Simulation summary

According to r2SCAN meta-GGA, an ordered alloy formed by replacing 1 out of every 8 N atoms with Si in aluminum nitride in P6_3mc, no. 186 (WZ structure, P3m1 Al8N7Si cell, charge state q = 0, tension ∥ [0001], other σij = 0) has a length of the most stretched Al–N bond at 10.6% tensile strain of 2.326 Å and a length of the most stretched Al–N bond at 11.2% tensile strain of 2.480 Å.

According to r2SCAN meta-GGA, substitutional Ti replacing Hf at the monoclinic HfO2 (110) twin boundary (charge state q = 0, one solute per 1.15 nm² of boundary) (remark: not checked against measurements) has a solute segregation energy to the energetically preferred site from a substitutional site in bulk HfO2 (negative if bound) of -0.36 eV.

According to binary-encounter-Bethe (BEB) theory on G0W0 levels//ωB97X-D3(BJ), gaseous Sb(SiMe3)Cl2 (name: dichloro(trimethylsilyl)antimony) (remark: not checked against measurements) has an electron-impact ionisation rate coefficient for Maxwellian electrons at kT = 2 eV of 7.8e-16 m³/s, an electron-impact ionisation rate coefficient for Maxwellian electrons at kT = 3 eV of 6.1e-15 m³/s, an electron-impact ionisation rate coefficient for Maxwellian electrons at kT = 5 eV of 3.8e-14 m³/s and an electron-impact ionisation rate coefficient for Maxwellian electrons at kT = 10 eV of 1.9e-13 m³/s.

At the r²SCAN molecular dynamics level, one impact of a neutral 25 eV C atom on adsorbate-free buckled-dimer Si(100)-p(2×2) surface (normal impact on a slab at 0 K, aimed 0.1 Å away from the topmost Si, with a top Si atom 0.10 Å off the incident axis and another Si, 1.4 Å deep, 1.82 Å off it, signed depth from the topmost host atom, negative outward) (remark: one trajectory, not a mean) shows an instantaneous slab kinetic energy (t = 22.1 fs) of 19.20 eV, an instantaneous slab kinetic energy (t = 29.5 fs) of 18.82 eV, an instantaneous slab kinetic energy (t = 70.1 fs) of 10.25 eV and an instantaneous slab kinetic energy (t = 488.4 fs) of 3.89 eV.

According to GGA-PBEsol, the band of the Si-O stretch of OH bonded to Hf and Si (one mode per cell) at the reacting site after the step O-H* + HfCl4 → O-HfCl3* + HCl on α-cristobalite SiO2(101) with 4.9 single silanols per nm² (1.6 nm² cell) (remark: not checked against measurements; the product may have lower forms; less sure, as it couples to atoms that were held; rough, from few k-points) has an integrated IR absorption intensity per cell, summed over both in-plane polarisations of 440 km/mol.

According to r²SCAN-D4/SMD//B3LYP-D4 with 12 explicit outer waters, [In(C3H4N2)2(H2O)4]³⁺ + C3H4N2 ⇌ [In(C3H4N2)3(H2O)3]³⁺ + H2O in water (ligand, in any protonation state: imidazole) (remark: the same calculation in ωB97M-V/SMD missed its lab check; the method's mean absolute error on like measurements is 2.9 log units) has a base-10 logarithm of the binding constant K at 25 °C of 1.9.

At the ωB97M-V/C-PCM//B3LYP-D4 with no outer waters level, the reaction [Zn(H2O)6]²⁺ + C6H15NO3 ⇌ [Zn(C6H15NO3)(H2O)2]²⁺ + 4 H2O in aqueous solution (ligand, in any protonation state: triethanolamine) (remark: the same calculation in ωB97M-V/SMD missed its lab check) shows a base-10 logarithm of the binding constant K at 25 °C of 9.0.

According to r²SCAN+rVV10, the reaction Ta-O + H2S → Ta-SH + H-O of one molecule with one Ta-O bond in a-Ta2O5 (local geometry of one site selected for a low transition state: Ta–O 1.84 Å, Ta–O–Ta 141°, 6 O nearest neighbours at the attacked Ta, 2 Ta at the leaving O) (remark: a learned potential made the glass) has a computed band gap Eg at Γ of the pristine host (no molecule present) of 3.70 eV and a computed zone-centre energy gap of the cell before the neighbouring molecule reacts of 3.27 eV.

At the HISS level, substitutional carbon on the oxygen site (C_O) in ordered Hf0.5Zr0.5O2 in Pc, no. 7 (on the O site with 2 Hf + 2 Zr neighbours at a mean 2.19 Å, and after electron capture on the O site with 2 Hf + 2 Zr neighbours at a mean 2.19 Å, net spin 0 μB at charge +4 and 1 μB at charge +3, metastable at charge +3) (remark: it has rearranged away from the named sites; such values missed their lab check) shows a structural relaxation energy of the q = +4 state from the atomic positions of the q = +3 state of 1.40 eV, a Huang–Rhys factor S for relaxation in charge state +4 from the geometry of charge state +3 of 51, an effective vibrational energy ħΩ of the charge +4 state along the +4/+3 configuration coordinate of 23 meV, a structural relaxation energy of the q = +3 state from the atomic positions of the q = +4 state of 1.22 eV, a Huang–Rhys factor S for relaxation in charge state +3 from the geometry of charge state +4 of 45 and an effective vibrational energy ħΩ of the charge +3 state along the +4/+3 configuration coordinate of 22 meV.

According to r²SCAN+rVV10, polar orthorhombic (Pca21) Hf0.5Zr0.5O2 with Zn on 3.12% of the cation sites and W on 3.12% of the cation sites (stress-free, one quasi-random Hf15Zr15ZnWO64 cell, uniform polarization reversal with the polar and spacer layers swapping roles) (remark: not checked against measurements) has an energy difference between the reversed and initial states at fixed dopant positions of -0.7 meV per formula unit and a spontaneous polarization Ps (half the switched charge along c) of 52.8 μC/cm².

At the PW6B95-D3(BJ)//ωB97X-D3(BJ) level, the vapor-phase ligand metathesis of Ga(C2H5)2F with Zn(C2H5)2 giving Ga(C2H5)3 and Zn(C2H5)F (remark: not checked against measurements) shows an enthalpy of reaction at 298 K of 15.7 kJ mol⁻¹.

According to transition-state theory with Eckart tunneling on ωB97M-V//ωB97X-D3(BJ), the gas-phase protolysis Al(CH3CH(CH3)O)(CH3)2 + PH3 → Al(CH3CH(CH3)O)(CH3)(PH2) + CH4 (remark: this method missed its lab check on rates) has a log₁₀ reaction probability per collision (100 °C, high-pressure limit) of -20.7, a log₁₀ reaction probability per collision (200 °C, high-pressure limit) of -17.6, a log₁₀ reaction probability per collision (300 °C, high-pressure limit) of -15.4 and a log₁₀ reaction probability per collision (400 °C, high-pressure limit) of -13.8.